With r2SCAN+rVV10, we obtain for a surface Ru atom (bonded to 2 H and 9 Ru, and to Si of the adsorbate; 1.0 Å below the adsorbate-free surface's top heavy atom) beside reacted SiH3Cl (split into ClHSi (on O and Ru) and 2 × H (on Ru)) on O(2×2)/Ru(0001) surface with hcp-site O at 1/4 ML coverage (coverage 0.99 per nm²) (remark: other products may be lower) a shortest Ru–H bond length of 1.79 Å, a longest Ru–H bond of 1.80 Å, a shortest Ru–Ru bond of 2.66 Å, a max. Ru-Ru bond distance of 2.77 Å and a length of the Ru-Si bond to the adsorbed species of 2.38 Å.